Calculated properties

We ran r²SCAN on Ca2Co3Au [R-3m] and found that its lattice constant a is 5.053 Å, its lattice constant c is 13.93 Å, its density is 7.339 g/cm³, its mean distance to the nearest neighbour is 2.717 Å, its shortest distance from Co to its first shell of neighbours is 2.527 Å and its longest distance from Co to its first shell of neighbours is 3.319 Å.
When Ca3SrZn2 [P4mm, no. 99] is calculated with GGA-PBEsol, the lattice constant a is 3.719 Å, the lattice constant c is 13.22 Å, the density is 3.076 g/cm³ and the mean distance to the nearest neighbour is 3.158 Å.
When PtRh [P4/mmm, no. 123] is calculated with r²SCAN, the lattice constant a is 2.739 Å, the lattice constant c is 3.865 Å, the density is 17.07 g/cm³, the mean distance to the nearest neighbour is 2.736 Å and the shortest distance from Rh to another atom is 2.736 Å.
When Cr3MnSn2 [P4mm, no. 99] is calculated with GGA-PBEsol, the lattice constant a is 3.036 Å, the lattice constant c is 8.978 Å, the density is 8.999 g/cm³, the mean distance to the nearest neighbour is 2.537 Å and the mean distance from Mn to its 4 nearest neighbours is 2.475 Å.